Simulation summary

Task: estimate the r²SCAN result for TaRuIrPt [Pmmm].
Answer: number of 5d electrons per platinum atom in filled states 8.7 and centroid of the occupied Pt 5d PDOS (EF = 0) -4.52 eV

Q: What does r2SCAN+rVV10 give for C6H14Mn2N2O10P2 [#14]?
A: The number of 2p electrons per nitrogen atom in filled states is 3.1, the N 2p-band center vs. VBM (occupied states) is -8.33 eV, the number of 1s electrons per hydrogen atom in filled states is 0.6, the H 1s-band center vs. VBM (occupied states) is -6.79 eV, the number of 3d electrons per manganese atom in filled states is 5.2 and the Mn 3d-band center vs. VBM (occupied states) is -1.59 eV.

Q: What does r2SCAN+rVV10 give for K2PbSnBr6 [#146]?
A: The number of 3p electrons per potassium atom in filled states is 6.0, the K 3p-band center vs. VBM (occupied states) is -13.29 eV, the number of 6s electrons per lead atom in filled states is 2.0, the Pb 6s-band center vs. VBM (occupied states) is -7.37 eV, the number of 6p electrons per lead atom in filled states is 1.4 and the number of 5s electrons per tin atom in filled states is 1.9.

Q: What does r²SCAN give for Sr2Ir3ZnGe4 [#115]?
A: The number of 4p electrons per germanium atom in filled states is 3.1 and the centroid of the occupied Ge 4p PDOS (EF = 0) is -3.57 eV.